Al(CH3)Cl2 surface species on a Ni2Al3(10-11) slab with aluminum termination by r2SCAN+rVV10//rev-vdW-DF2 (remark: the same calculation in rev-vdW-DF2 missed its lab check on binding energies) → adsorption Gibbs free energy ΔG_ads(T, p) at T = 200 °C and p = 10 Pa, harmonic approximation -1.16 eV, adsorption Gibbs free energy ΔG_ads(T, p) at T = 300 °C and p = 10 Pa, harmonic approximation -0.90 eV, adsorption Gibbs free energy ΔG_ads(T, p) at T = 400 °C and p = 10 Pa, harmonic approximation -0.65 eV
cyclo[C(CH3)CH2CH2CH2CH] adsorbed on Hf/N-terminated HfN(100) by rev-vdW-DF2 (remark: this method missed its lab check on binding energies) → adsorption Gibbs free energy ΔG_ads(T, p) at T = 200 °C and p = 10 Pa, harmonic approximation 0.28 eV, adsorption Gibbs free energy ΔG_ads(T, p) at T = 300 °C and p = 10 Pa, harmonic approximation 0.56 eV, adsorption Gibbs free energy ΔG_ads(T, p) at T = 400 °C and p = 10 Pa, harmonic approximation 0.84 eV
SiH3CH3 surface species on a Mo5Si3(110) slab with silicon termination by RPBE//rev-vdW-DF2 (remark: the same calculation in rev-vdW-DF2 missed its lab check on binding energies; some starts fell apart, so it may be short-lived) → adsorption Gibbs free energy ΔG_ads(T, p) at T = 200 °C and p = 10 Pa, harmonic approximation 0.71 eV, adsorption Gibbs free energy ΔG_ads(T, p) at T = 300 °C and p = 10 Pa, harmonic approximation 0.96 eV, adsorption Gibbs free energy ΔG_ads(T, p) at T = 400 °C and p = 10 Pa, harmonic approximation 1.21 eV
atomic Cl on Rh(100) by RPBE//rev-vdW-DF2 (remark: the same calculation in rev-vdW-DF2 missed its lab check on binding energies) → adsorption Gibbs free energy ΔG_ads(T, p) at T = 200 °C and p = 10 Pa, harmonic approximation -2.16 eV, adsorption Gibbs free energy ΔG_ads(T, p) at T = 300 °C and p = 10 Pa, harmonic approximation -1.96 eV, adsorption Gibbs free energy ΔG_ads(T, p) at T = 400 °C and p = 10 Pa, harmonic approximation -1.75 eV
CH3N(CH3)CH2C(CH3)O adsorbed on Al-terminated NiAl(100) by rev-vdW-DF2 (remark: this method missed its lab check on binding energies) → adsorption Gibbs free energy ΔG_ads(T, p) at T = 200 °C and p = 10 Pa, harmonic approximation -1.75 eV, adsorption Gibbs free energy ΔG_ads(T, p) at T = 300 °C and p = 10 Pa, harmonic approximation -1.42 eV, adsorption Gibbs free energy ΔG_ads(T, p) at T = 400 °C and p = 10 Pa, harmonic approximation -1.09 eV
CoF2 adsorbed on the Co/Si-terminated CoSi2(110) surface by RPBE//rev-vdW-DF2 (remark: the same calculation in rev-vdW-DF2 missed its lab check on binding energies; some starts fell apart, so it may be short-lived) → adsorption Gibbs free energy ΔG_ads(T, p) at T = 200 °C and p = 10 Pa, harmonic approximation -0.45 eV, adsorption Gibbs free energy ΔG_ads(T, p) at T = 300 °C and p = 10 Pa, harmonic approximation -0.18 eV, adsorption Gibbs free energy ΔG_ads(T, p) at T = 400 °C and p = 10 Pa, harmonic approximation 0.08 eV
adsorbed O2 on Si–Ti-terminated C54-TiSi2(131) (lattice constants ordered a < b < c) by rev-vdW-DF2 (remark: this method missed its lab check on binding energies; some starts fell apart, so it may be short-lived) → adsorption Gibbs free energy ΔG_ads(T, p) at T = 200 °C and p = 10 Pa, harmonic approximation -1.97 eV, adsorption Gibbs free energy ΔG_ads(T, p) at T = 300 °C and p = 10 Pa, harmonic approximation -1.72 eV, adsorption Gibbs free energy ΔG_ads(T, p) at T = 400 °C and p = 10 Pa, harmonic approximation -1.48 eV
cyclo[CH(SiH3)CHCHCHCH] ring on Ni/Si-terminated NiSi(010) with lattice constants b < a < c by optB88-vdW//rev-vdW-DF2 (remark: the same calculation in rev-vdW-DF2 missed its lab check on binding energies) → adsorption Gibbs free energy ΔG_ads(T, p) at T = 200 °C and p = 10 Pa, harmonic approximation -0.92 eV, adsorption Gibbs free energy ΔG_ads(T, p) at T = 300 °C and p = 10 Pa, harmonic approximation -0.59 eV, adsorption Gibbs free energy ΔG_ads(T, p) at T = 400 °C and p = 10 Pa, harmonic approximation -0.27 eV
Ir(cod)Cp adsorbed on Ir(211), cod: 1,5-cyclooctadiene by r2SCAN+rVV10//rev-vdW-DF2 (remark: the same calculation in rev-vdW-DF2 missed its lab check on binding energies; an adsorbate's ring lies on the surface, and has nearly left its metal) → adsorption Gibbs free energy ΔG_ads(T, p) at T = 200 °C and p = 10 Pa, harmonic approximation -3.10 eV, adsorption Gibbs free energy ΔG_ads(T, p) at T = 300 °C and p = 10 Pa, harmonic approximation -2.79 eV, adsorption Gibbs free energy ΔG_ads(T, p) at T = 400 °C and p = 10 Pa, harmonic approximation -2.48 eV
AlCl2F adsorbed on Al-terminated D023-ZrAl3(110) by RPBE//rev-vdW-DF2 (remark: the same calculation in rev-vdW-DF2 missed its lab check on binding energies) → adsorption Gibbs free energy ΔG_ads(T, p) at T = 200 °C and p = 10 Pa, harmonic approximation -0.23 eV, adsorption Gibbs free energy ΔG_ads(T, p) at T = 300 °C and p = 10 Pa, harmonic approximation 0.03 eV, adsorption Gibbs free energy ΔG_ads(T, p) at T = 400 °C and p = 10 Pa, harmonic approximation 0.29 eV
Al(N(CH3)2)Cl2 adsorbed on Al/Cu-terminated θ-CuAl2(101) by RPBE//rev-vdW-DF2 (remark: the same calculation in rev-vdW-DF2 missed its lab check on binding energies) → adsorption Gibbs free energy ΔG_ads(T, p) at T = 200 °C and p = 10 Pa, harmonic approximation 0.43 eV, adsorption Gibbs free energy ΔG_ads(T, p) at T = 300 °C and p = 10 Pa, harmonic approximation 0.71 eV, adsorption Gibbs free energy ΔG_ads(T, p) at T = 400 °C and p = 10 Pa, harmonic approximation 0.98 eV
Al(Me-amd)(CH3)2 adsorbed on Al/Co-terminated CoAl(110), Me-amd: N,N'-dimethylacetamidinate by optB88-vdW//rev-vdW-DF2 (remark: the same calculation in rev-vdW-DF2 missed its lab check on binding energies; a bond is so stretched that an adsorbate may be little more than its pieces) → adsorption Gibbs free energy ΔG_ads(T, p) at T = 300 °C and p = 10 Pa, harmonic approximation 0.02 eV, adsorption Gibbs free energy ΔG_ads(T, p) at T = 400 °C and p = 10 Pa, harmonic approximation 0.34 eV
RuO4 adsorbed on the Al/Ru-terminated RuAl(110) surface by optB88-vdW//rev-vdW-DF2 (remark: the same calculation in rev-vdW-DF2 missed its lab check on binding energies) → adsorption Gibbs free energy ΔG_ads(T, p) at T = 200 °C and p = 10 Pa, harmonic approximation -5.33 eV, adsorption Gibbs free energy ΔG_ads(T, p) at T = 300 °C and p = 10 Pa, harmonic approximation -5.06 eV, adsorption Gibbs free energy ΔG_ads(T, p) at T = 400 °C and p = 10 Pa, harmonic approximation -4.79 eV
SiCl4 on the (111) surface of nickel by rev-vdW-DF2 (remark: this method missed its lab check on binding energies) → adsorption Gibbs free energy ΔG_ads(T, p) at T = 200 °C and p = 10 Pa, harmonic approximation 0.73 eV, adsorption Gibbs free energy ΔG_ads(T, p) at T = 300 °C and p = 10 Pa, harmonic approximation 0.96 eV, adsorption Gibbs free energy ΔG_ads(T, p) at T = 400 °C and p = 10 Pa, harmonic approximation 1.18 eV
Cu(P(CH3)3)(acac) adsorbed on Al/Cu-terminated η2-CuAl(001) (axes b < c < a), acac: acetylacetonate by rev-vdW-DF2 (remark: this method missed its lab check on binding energies) → adsorption Gibbs free energy ΔG_ads(T, p) at T = 200 °C and p = 10 Pa, harmonic approximation -1.81 eV, adsorption Gibbs free energy ΔG_ads(T, p) at T = 300 °C and p = 10 Pa, harmonic approximation -1.51 eV, adsorption Gibbs free energy ΔG_ads(T, p) at T = 400 °C and p = 10 Pa, harmonic approximation -1.22 eV